First-principles data

According to VASP (PBEsol), unrelaxed, Al$_{3}$Sc with 3% Re substituted for Sc has a γ$_{APB}$ (glide plane) of 569 mJ/m², an antiphase boundary energy γ$_{APB}$ in the cross-slip plane of 406 mJ/m² and a solute-induced lattice strain Δa/a of -0.770 %.

At the DFT code (PBE) level, Al$_{3}$Sc with 5% Hf substituted for Sc shows a γ$_{APB}$ (glide plane) of 509 mJ/m², an antiphase boundary energy γ$_{APB}$ in the cross-slip plane of 376 mJ/m² and a solute-induced lattice strain Δa/a of -0.154 %.

At the VASP (PBEsol), unrelaxed level, Al$_{3}$Sc with 6% Hf substituted for Sc shows a γ$_{APB}$ (glide plane) of 703 mJ/m², an antiphase boundary energy γ$_{APB}$ in the cross-slip plane of 534 mJ/m² and a solute-induced lattice strain Δa/a of -0.176 %.

According to our DFT code (PBE), Al$_{3}$Li with 3% Ni substituted for Al has a γ$_{APB}$ (glide plane) of 121 mJ/m², an antiphase boundary energy γ$_{APB}$ in the cross-slip plane of 58 mJ/m² and a solute-induced lattice strain Δa/a of -0.783 %.

According to our DFT code (PBE), Ni3Al with 4.5% Li for Al has a γ$_{APB}$ (glide plane) of 114 mJ/m², an antiphase boundary energy γ$_{APB}$ in the cross-slip plane of 53 mJ/m² and a solute-induced lattice strain Δa/a of -0.177 %.